Simulation summary

ScAuS2 in P63/mmc by r²SCAN+rVV10 → D_calc 5.68 g/cc, ΔE vs. competing phases 36 meV per atom, atomisation energy per atom 4.91 eV atom⁻¹
AlBe3LiS5 in P1 by DFT (r2SCAN) → V/N 16.3 A^3/atom